First-principles data

We ran OFR2 on a Sn-on-In substitution in MgAuIn (space group No. 216) (1 of 16 replaced) (remark: doubtful) and found that its density of states within about 0.4 eV of the Fermi level is 0.434 states/eV per atom. We ran r²SCAN+rVV10 on Mn substituting for Mg in MgY3Zn4 (space group R-3m) (1 in 4) and found that its density of states within about 0.4 eV of the Fermi level is 0.577 states/eV per atom, its spin polarisation near the Fermi level is -0.91 %, its net spin moment of the cell is 4.368 μB and its largest spin moment on one atom is 4.381 μB. When a neutral O vacancy in ScCu$_2$O$_4$ (space group No. 88) (28-site supercell) is calculated with HSE06, the density of states within about 0.4 eV of the Fermi level is 0.045 states/eV per atom, the spin polarisation near the Fermi level is 16.97 %, the net spin moment of the cell is 6 μB and the largest spin moment on one atom is 0.712 μB. When U3Fe2PtGa3 (space group P-6) is calculated with PBEsol (remark: doubtful), the density of states within about 0.4 eV of the Fermi level is 1.603 states/eV per atom, the spin polarisation near the Fermi level is 36.57 %, the largest spin moment on one atom is 1.023 μB and the energy of mixing from UPtGa and UFeGa in the P-62m structure is -0.096 meV/atom. When a neutral Sr vacancy (20-fold site) in SrPt3 (space group R-3m) (36-atom cell) is calculated with PBEsol, the density of states within about 0.4 eV of the Fermi level is 0.603 states/eV per atom. We ran HSE06 on Sc$_4$PdZnAl$_2$ (space group No. 166) and found that its density of states within about 0.4 eV of the Fermi level is 0.421 states/eV per atom. We ran r²SCAN on a neutral Cu-on-Ni antisite in NiCuAl$_3$ (space group No. 156) (30-site supercell) and found that its density of states within about 0.4 eV of the Fermi level is 0.200 states/eV per atom. When Cs$_3$KTa$_3$BiO$_{12}$ (space group No. 166) is calculated with PBEsol, the density of states within about 0.4 eV of the Fermi level is 0.397 states/eV per atom. When a neutral vanadium-on-Mo antisite (site 1 of 3) in VMo$_3$Ge$_5$Si$_3$ (space group No. 6) (24-site supercell) is calculated with r²SCAN+SOC, the density of states within about 0.4 eV of the Fermi level is 0.338 states/eV per atom. When a Bi-on-Cr substitution in C15 TaCr$_2$ (1 of 16 replaced) is calculated with HSE06, the density of states within about 0.4 eV of the Fermi level is 0.560 states/eV per atom. When an In-on-Sb substitution in Hf$_4$SbAs$_2$P (space group No. 187) (1 of 4 replaced) is calculated with r²SCAN, the density of states within about 0.4 eV of the Fermi level is 0.360 states/eV per atom. We ran HISS on La$_4$Te$_3$S (space group No. 166) and found that its density of states within about 0.4 eV of the Fermi level is 0.458 states/eV per atom.